Calculated properties

MgCdS₂ (space group #156), P at the S position (next to 3 Cd and 1 Mg), substitution level 1/18; DFT (r2SCAN); lattice constant a 4.082 Å; lattice constant c 6.678 Å; mean distance from the doped site to its 4 nearest neighbours 2.517 Å; change in volume per atom 0.212 %
W₄GeSi₇ (space group #38), Zn at the Si position (site 3 of 5), substitution level 1/14; DFT (PBE); lattice constant a 3.241 Å; lattice constant b 6.484 Å; lattice constant c 15.99 Å; mean distance from the doped site to its 10 nearest neighbours 2.668 Å; change in volume per atom 0.557 %
CaTe₂ (space group #205); DFT (r2SCAN); lattice constant a 7.581 Å
SrCo2P2 (space group I4/mmm); DFT (PBEsol); lattice constant a 3.731 Å; lattice constant c 11.43 Å [experimental value: a = 3.794, c = 11.61 Å (ThCr2Si2 type)]